Simulation summary

When the reaction O-H* + Hf(NMe2)4 → O-Hf(NMe2)3* + HNMe2 (Hf(NMe2)4 = tetrakis(dimethylamido)hafnium) at a full inhibitor layer of pivalic acid (bound by tBuCOOH + OH* → C5H9O2* + H2O; 3.3 per nm²) on amorphous HfO2 with 6.7 OH per nm² (1.19 nm² cell) is calculated with r2SCAN+rVV10 (remark: not checked against measurements; a surface atom is drawn up, over an unknown barrier; one patch of a glass that a learned potential made), the reaction energy before product desorption, relative to the separated reactants is 0.93 eV and the E(separated products) − E(separated reactants) is 1.08 eV.
We ran RPBE//rev-vdW-DF2 on decomposition of adsorbed CFCO to adsorbed CF and adsorbed CO on the Ru(0001) surface (remark: not checked against measurements) and found that its ΔEr (each adsorbed species calculated separately) is -1.54 eV.
When the reaction MoH2Cp2* + H* → MoHCp2* + H2* on Mo(110) is calculated with r2SCAN+rVV10//rev-vdW-DF2 (remark: this method puts whole depositions too far uphill), the ΔEr (each adsorbed species calculated separately) is -0.84 eV.
When the reaction [C5H7O2]* + Hf(NO3)4 → NO3* + [C5H7O2]Hf(NO3)3 at a full inhibitor layer of acetylacetone (enol) (bound by Hacac + NH2* → C5H7O2* + NH3; 3.4 per nm²), less one molecule per cell, on amorphous Si3N4 with 4.3×10¹⁴ cm⁻² NH2 and 4.3×10¹⁴ cm⁻² NH (1.16 nm² cell) is calculated with r2SCAN+rVV10 (remark: not checked against measurements; its edge-sharing tetrahedra may be unusually reactive; one patch of a glass that a learned potential made; the separated products may be too high; the slab has a lower form), the E(separated products) − E(separated reactants) is -0.53 eV.
When the reaction MoOCl4 → MoOCl3* + Cl* (with one of the surface's O pulled off it and onto the Mo) on a-Ta2O5 with an OH site density of 4.7 sites/nm² (1.27 nm² cell) is calculated with rev-vdW-DF2//r2SCAN+rVV10 (remark: not checked against measurements; one patch of a glass that a learned potential made; other bonds change too; the slab has a lower form), the reaction energy before product desorption, relative to the separated reactants is -1.58 eV.
When the reaction B2H6 → B2H5* + H* (opening one of the surface's Si-Si bonds) on 2×1-reconstructed Si(100) with both atoms of each dimer terminated by one H apiece (1.18 nm² cell) is calculated with rev-vdW-DF2//r2SCAN+rVV10 (remark: not checked against measurements), the reaction energy before product desorption, relative to the separated reactants is 0.58 eV.
We ran r2SCAN+rVV10//rev-vdW-DF2 on the reaction Al(C2H5)2(EtCp)* → Al(C2H5)2* + (EtCp)* on Al/Ni-terminated NiAl(110) (remark: this method puts whole depositions too far uphill; a bond is so stretched that an adsorbate may be little more than its pieces) and found that its ΔEr (each adsorbed species calculated separately) is -0.33 eV.
When the reaction aniline → NHPh* + H* (by N-H scission, opening one of the surface's Si-O bonds) on methylated amorphous SiO2 as a model for SiOCH, with 2.8 Si–CH3 nm⁻² and 1.4 OH nm⁻² (1.45 nm² cell) is calculated with rev-vdW-DF2//r2SCAN+rVV10 (remark: not checked against measurements; one patch of a glass that a learned potential made; the slab may have a lower form), the reaction energy before product desorption, relative to the separated reactants is -0.33 eV.
We ran rev-vdW-DF2 on iodine loss from adsorbed SiI2CH2CHCH2 (SiI2CH2CHCH2* → SiICH2CHCH2* + I*) on the Ni/Si-terminated NiSi(010) slab with bulk axes b < a < c (remark: not checked against measurements) and found that its ΔEr (each adsorbed species calculated separately) is -0.31 eV.
We ran optB88-vdW//r2SCAN+rVV10 on the reaction Ru(EtCp)2 → C14H17Ru* + H* (by C-H scission; Ru(EtCp)2 = bis(ethylcyclopentadienyl)ruthenium) at a full inhibitor layer of acetic acid (bound by AcOH + OH* → C2H3O2* + H2O; 5.6 per nm²) on native copper oxide modeled as Cu2O(100) with 5.6 bridging OH nm⁻² (1.43 nm² cell) (remark: not checked against measurements; other bonds change too) and found that its reaction energy before product desorption, relative to the separated reactants is 1.50 eV.
We ran RPBE//rev-vdW-DF2 on the reaction Al(C2H5)(acac)* → Al(acac)* + C2H5* on Al/Sc-terminated Al3Sc(111) (acac: acetylacetonate) (remark: this method puts whole depositions too far uphill) and found that its ΔEr (each adsorbed species calculated separately) is -0.15 eV.
We ran optB88-vdW//r2SCAN+rVV10 on the reaction BuNH2 → C4H10N* + H* (by C-H scission, on the surface's metal atoms; BuNH2 = butylamine) on pristine TiN(100) (1.16 nm² cell) (remark: not checked against measurements) and found that its reaction energy before product desorption, relative to the separated reactants is -0.57 eV.